First-principles data

According to r2SCAN+rVV10, SnSiS3 (P21/c) (at 300 K) has a cubic forces at classical thermal displacements percent of harmonic of 17, a four phonon percent of heat carrying phonons scattering of 15 and a tunnelling percent of conductivity of 12.